First-principles data

We ran r2SCAN+rVV10 on the band of the O-H stretch of hydrogen-bonded OH2 bonded to Mg (one mode per cell) at the reacting site before the step Mg-O-H* + HfCl4 → Mg-O-HfCl3* + HCl (earlier: MgCp2 binds at O-H and loses Cp as CpH, then H2O replaces the grafted group's Cp with OH, releasing CpH) on Q³ α-cristobalite SiO2(101) surface (4.9 SiOH nm⁻²) (in-plane cell area of 1.6 nm²) (remark: such values missed their lab check in r2SCAN+rVV10; other bonds also changed, which the equation doesn't show; rough for a hydrogen-bonded group) and found that its anharmonic frequency (Morse estimate) is 2997 cm-1.
We ran rev-vdW-DF2//r2SCAN+rVV10 on the reaction Hf(dmae)3* + Cl* → Hf vacancy + HfCl(dmae)3(g) (dmae = 2-dimethylaminoethoxide) at a top Hf atom (originally bonded to 4 O and 3 Cl) on chlorinated m-HfO2(-111) with 9.2 Cl/nm² (surface area of 1.31 nm² per cell) (remark: not checked against measurements; includes the strain of a crowded layer; may include a rearrangement of the surface) and found that its E_des(etch product) is 1.99 eV.
We ran rev-vdW-DF2 on an ordered monolayer of the phosphonic acid C8H19O3P (R-PO(OH)2 → RPO3H* + H*, R = octyl, H* on a surface anion) on adsorbate-free MgO(100) (Γ = 3.79 molecules nm⁻², 1/cell) (remark: this kind of calculation missed its lab check) and found that its monolayer thickness (top atom of the uncoated surface to top atom of the molecules, excluding H) is 9.8 Å.
We ran PBEsol on HSE06 geometries on the complex formed by Ge on the Al site and N on the O site in sapphire (Al2O3) (charge -1, spin 1/2, about C1 symmetry, nucleus: Al with 6 O at 1.84 to 2.00 Å, 3.42 Å from the atom with the most spin) (remark: this charge is never the stable one; the isotropic part lacks core polarization) and found that its ²⁷Al Fermi contact coupling A_iso is 17.1 MHz and its axial part b of the aluminum-27 hyperfine interaction (A∥ = A_iso + 2b) is 1.20 MHz.
When a freestanding HfO2 membrane with (001) faces and 6 cation layers, derived from the antipolar orthorhombic Pbca polymorph (indexed with a = 10.0 Å, b = 5.2 Å, c = 5.0 Å, no adsorbates, Y-doped in the second cation layer, 2 Y on Hf sites and 1 O vacancy per 52 Å² cell) is calculated with r2SCAN on r2SCAN+rVV10 geometries (remark: the same calculation in r2SCAN+rVV10 missed its lab check; includes a lasting rearrangement of the host; includes a move of the O vacancy to the surface; includes a rearrangement of a face with the dopants in the middle), the E_seg (vs. film center, negative = favorable) is -0.360 eV per Y.
We ran r2SCAN+rVV10 on initially bare hexagonal La2O3(0001), after adsorbing 1.7 HBr per nm² (1.20 nm² cell) (remark: from a provisional projection) and found that its ⟨ICOHP⟩ of intact La–O back bonds, before modification, surface La sites taking up 1 added Br is -3.24 eV and its bond-averaged ICOHP for intact back bonds from surface La with 1 added Br to neighboring O, after modification is -3.02 eV.
When the complex formed by N on the O site and Ti on the Hf site in Hf1 O4 Zr1 (Pc, No. 7) (polar orthorhombic phase, Hf and Zr in alternate (001) planes, charge -1, on the O site with 2 Hf at 2.12 to 2.24 Å and 2 Zr at 2.15 to 2.26 Å, atom: Ti with 1 N at 1.90 Å and 6 O at 1.95 to 2.36 Å, part of the defect) is calculated with r²SCAN, the ground-state Bader charge of Ti is 2.25 e.
When an extra In atom in amorphous Ga2O3 (mean over cells' lowest sites) is calculated with r2SCAN+rVV10 on r2SCAN geometries (remark: not checked against measurements; a learned potential made the glass; charge or spin leaves the guest in some cells; a charge between them is left out, as it didn't stay on the guest), the charge-state transition level (3+/1+) referenced to the VBM is 1.86 eV.
When an O atom (bonded to 3 Ga and 1 Zn; 3.91 Å from the defect) at an O vacancy (charge +2; the missing O was bonded to 1 In and 3 Ga; nearest metals Ga at 2.1 Å, Ga at 2.2 Å, Ga at 2.3 Å, In at 2.5 Å and Ga at 3.1 Å) in amorphous oxide with a metal composition of In:Ga:Zn = 1:4:1 is calculated with LAK on r2SCAN geometries (remark: such values missed their lab check; a learned potential made the glass; includes a lasting rearrangement of the glass), the ¹⁷O C_Q is 2.10 MHz.
When Mg on the Ge site in quartz-type GeO2 (charge +1, spin 3/2, about C2 symmetry, nucleus: Mg with 4 O at 1.90 to 1.97 Å, part of the defect, 1.97 Å from the atom with the most spin) is calculated with HSE (remark: a lower, rearranged state exists; the ground state is unsure; the isotropic part lacks core polarization), the A_iso(²⁵Mg) is 4.54 MHz and the axial component b of the ²⁵Mg hyperfine tensor (A∥ = A_iso + 2b) is -0.06 MHz.
When gaseous CF3OCF=CF2 (name: perfluoro(methyl vinyl ether)) is calculated with binary-encounter-Bethe (BEB) theory on G0W0 levels//ωB97X-D3(BJ) (remark: not checked against measurements), the electron-impact TICS at 100 eV is 12.6 Å², the electron-impact TICS at 200 eV is 11.7 Å², the electron-impact TICS at 500 eV is 7.78 Å² and the electron-impact TICS at 1000 eV is 4.98 Å².
We ran ωB97X-D3(BJ) on the post-reaction complex of the ligand exchange Pt(CH3)2(CO)2 + AlH3 → PtH(CH3)(CO)2 + AlH2(CH3) in the gas phase (S = 0) and found that its length of the Pt–C bond that is cleaved in the reaction is 3.80 Å, its Mayer bond order (MBO) of the Pt–C bond cleaved during the reaction is 0.00, its length of the Al–H bond that is cleaved in the reaction is 2.91 Å, its Mayer bond order (MBO) of the Al–H bond cleaved during the reaction is 0.03, its Pt–H separation for the bond created by the reaction is 1.58 Å and its Mayer bond order of the Pt–H bond formed in the reaction is 0.84.
We ran transition-state theory on RPBE//r2SCAN+rVV10 on the etch step ClF3(g) → ClF2 (on 1 S and 1 Zn) + F (on 1 Zn) (ClF3 breaking its Cl-F bond) on clean zincblende ZnS(110) (surface area of 1.22 nm² per cell) (remark: not checked against measurements; a barrierless path may exist) and found that its log10 k_ads→TS (s⁻¹) at 25 °C, adsorbed state as reactant is 8.1, its log10 k_ads→TS (s⁻¹) at 250 °C, adsorbed state as reactant is 9.9 and its log10 k_ads→TS (s⁻¹) at 600 °C, adsorbed state as reactant is 10.9.
We ran RPBE//rev-vdW-DF2 on the reaction Ru(CH2CHCHCH2)(PhEt)* → Ru(CH2CHCHCH2)* + PhEt* on Ru(0001) precovered with 0.6 PhEt per nm² (1.59 nm² cell, PhEt: ethylbenzene) (remark: the top lies below the separated reactants or products) and found that its energy of the activated complex relative to the reactant in the gas phase is -0.31 eV.
We ran r2SCAN molecular dynamics on one impact of a neutral 25 eV H atom on adsorbate-free TiN(100) (normal incidence, aimed 0.1 Å from the highest Ti atom, along a line passing 0.10 Å from Ti 0.2 Å below the top and 0.10 Å from N 2.2 Å below the top, slab at 0 K, depths measured down from the host's highest atom, negative above it) (remark: the pseudopotentials make the closest collision's repulsion too high; one trajectory, not a mean; leaves out the loss to the electrons, which may be larger) and found that its depth coordinate of the projectile at time 0.1 fs is -2.66 Å, its depth coordinate of the projectile at time 1 fs is -2.03 Å, its depth coordinate of the projectile at time 1.9 fs is -1.40 Å, its depth coordinate of the projectile at time 2.8 fs is -0.78 Å, its depth coordinate of the projectile at time 3.5 fs is -0.53 Å and its depth coordinate of the projectile at time 4.5 fs is -0.92 Å.
When a C atom (bonded to H and 2 C, and to Mo of the surface; one of 2 alike) of intact adsorbed CoCp2 on bare Mo(110) (coverage 0.89 per nm²) is calculated with RPBE ΔSCF on r2SCAN+rVV10 geometries (remark: not checked against measurements; partly dissociated, with a bond stretched by over 18%), the EB(C 1s) + Φ(adsorbate-free surface) − EB(C 1s of C bonded to 4 H in gas-phase CH4) is -2.69 eV.
We ran r2SCAN ΔSCF on the complex formed by Na on the Zn site and S on the O site in O1 Zn1 (charge +1, atom: Na with 5 O at 2.16 to 2.72 Å, 3 Zn at 2.61 to 2.79 Å and 1 S at 2.68 Å, part of the defect) (remark: such values missed their lab check, which had only other elements) and found that its Na 1s core-level binding energy shift relative to substitutional Na on the Zn site in charge state -1 is 1.72 eV, its initial-state contribution to the Na 1s core-level shift relative to substitutional Na on the Zn site in charge state -1 is 1.87 eV and its final-state relaxation contribution to the Na 1s BE shift (reference: Na on the Zn sublattice at charge -1) is -0.15 eV.
We ran r2SCAN+rVV10 on the band of the Si-O stretch of OH bonded to Si (2 modes per cell) at the reacting site before the step O-H* + MoO2Cl2 → O-MoO2Cl* + HCl on (OH + H)/Si(100)-(2×1) with one pair on every dimer and all pairs oriented alike along the row (in-plane cell area of 1.2 nm²) and found that its lower end of the band's harmonic frequency range is 804 cm-1 and its upper end of the band's harmonic frequency range is 818 cm-1.
When an ordered monolayer of the alcohol C4H10O (R-OH → RO* + H*, R = butyl, H* on a surface anion) on bare AlN(10-10) (4.32 molecules per nm², 2 per cell) is calculated with r2SCAN+rVV10 on rev-vdW-DF2 geometries (remark: not checked against measurements), the ΔE_rxn per molecule (vs uncoated surface + gas, negative if favourable) is -3.57 eV.
We ran HSE on O_i near the a-HfO2/a-In2O3 interface (1.1 Å into the amorphous In2O3 from interface 2, bonded to 2 In + 1 O at charge +2, bonded to 1 Hf + 3 In at charge -2) (remark: one site in one model; the defect moves or rebonds away from this site; this method missed its lab check) and found that its A_iso(17O) of the atom with the highest spin population, q = -1 is -78.4 MHz.
We ran r2SCAN+rVV10//rev-vdW-DF2 on SiH3Cl adsorbed on Si-terminated IrSi(011) (axes b < a < c) precovered with 4.4 PF3 per nm² (in-plane cell area 1.57 nm²) (remark: the same calculation in rev-vdW-DF2 missed its lab check on clean surfaces) and found that its Ead (negative = bound) is -0.32 eV.
When Cu on the Ce site in ceria (CeO2) (chemical potentials referenced to the elemental phases) is calculated with r2SCAN with HSE06 band edges (remark: not checked against measurements), the defect formation enthalpy with the Fermi energy at midgap is 11.39 eV and the thermodynamically stable charge state at EF = E_VBM + Eg/2 is -1 e.
We ran r²SCAN on F_C substitutional defect in the C core of a pure-edge Lomer dislocation in C1 Si1 (F-43m, No. 216) (Burgers vector 1/2⟨110⟩, line along ⟨110⟩, glide plane (001), core structure: 5/7 ring, one defect per 12.3 Å of line) (remark: this method missed its lab check in Si; may be much too strong, as the cell's other dislocations add to the shear; an electronic state is unsure; the crystal between the cell's cores is strongly sheared) and found that its defect–dislocation binding energy at midgap EF, q = +1 at the core and q = +2 in the bulk, positive for attraction is 2.42 eV, its binding energy to the dislocation in charge state +3 (positive = attractive) is 1.09 eV and its binding energy to the dislocation in charge state +1 (positive = attractive) is 2.43 eV.
When the reaction Sc(NMe2)2* + F* → Sc vacancy + ScF(NMe2)2(g) at a top Sc atom (originally bonded to 6 F) on sixfold-coordinated site on ScF3(100) (surface area of 1.62 nm² per cell) is calculated with RPBE//r2SCAN+rVV10 (remark: not checked against measurements; a state may be metastable; includes a rearrangement of the surface; the vacancy's form may be peculiar to r2SCAN+rVV10), the E_des(etch product) is 3.08 eV.